With HSE06@PBE, we obtain for the (11$\bar{2}$0) facet of BiTe$_2$Tl (space group R$\bar{3}$m) (thickness t = 9.0 Å) a VBM depth below vacuum of 4.68 eV.

With PBE+D3(BJ), we obtain for the (010) facet of Al$_2$GaN$_3$ (space group Imm2) (thickness t = 4.7 Å) a VBM depth below vacuum of 5.37 eV.

With r2SCAN meta-GGA, we obtain for a two-dimensional (2D) nanosheet of ordered SnS$_{0.5}$Se$_{1.5}$ (space group P2$_1$/m) (1L) (remark: doubtful) a VBM depth below vacuum of 6.47 eV.

With DFT (PBE), we obtain for the (11$\bar{2}$0) facet of ordered Sn$_{0.25}$Si$_{0.25}$Ge$_{0.5}$ (space group P3m1) (H-passivated thin film, t = 6.2 Å) a VBM depth below vacuum of 5.03 eV.

Calculations on the (11$\bar{2}$0) facet of ilmenite CdO$_3$Sn (thickness t = 8.2 Å) with PBE0 yield a VBM depth below vacuum of 8.18 eV.

With DFT-LDA, we obtain for the (10$\bar{1}$1) facet of ordered Ge$_{0.75}$Si$_{0.25}$ (space group R$\bar{3}$m) (H-passivated thin film, t = 6.8 Å) a VBM depth below vacuum of 4.86 eV.

Calculations on the (11$\bar{2}$0) facet of CSi$_3$ (space group P3m1) (thickness t = 6.8 Å) with RPBE yield a VBM depth below vacuum of 4.64 eV.

With r2SCAN meta-GGA, we obtain for a (11-20) film of InAlP2 (about 8 Å thick ({110} on the underlying cubic axes), with Sb for the outermost P) a VBM depth below vacuum of 5.39 eV.

Calculations on the (101) surface of tetragonal TlInSe2 (space group I4/mcm) (10.4 Å film) with HSE06@PBE yield a VBM depth below vacuum of 5.12 eV.

With AM05, we obtain for the (001) surface of GaAlS3 (space group C2/m) (20.3 Å film) a VBM depth below vacuum of 6.25 eV.

Calculations on the (100) facet of ordered Mg$_{0.5}$Zn$_{0.5}$O (space group Pmn2$_1$) (thickness t = 9.8 Å) with PW91 yield a VBM depth below vacuum of 5.70 eV.

With DFT (PBEsol), we obtain for a (100)-oriented slab of AlIn$_2$N$_3$ (thickness ≈ 10 Å, indices referred to the ordered cell, Sb substituted for the outermost In) a VBM depth below vacuum of 5.03 eV.

With r2SCAN meta-GGA, we obtain for the (0001) facet of O$_3$Sc$_2$ (space group R$\bar{3}$c) (thickness t = 9.6 Å) a VBM depth below vacuum of 8.39 eV.

With HSE06@PBE, we obtain for the (11$\bar{2}$0) facet of BiLi$_2$NbO$_6$ (space group R$\bar{3}$) (thickness t = 5.3 Å) a VBM depth below vacuum of 7.99 eV.

With DFT (PBE), we obtain for the (001) facet of CoSSb (space group P2$_1$3) (thickness t = 11.7 Å) a VBM depth below vacuum of 4.69 eV.

With DFT-LDA, we obtain for the (110) facet of GaSb (thickness t = 4.3 Å) a VBM depth below vacuum of 4.93 eV. Experimentally, it has an ionisation energy of 4.76 eV (single crystal, (110) face, photoelectric threshold).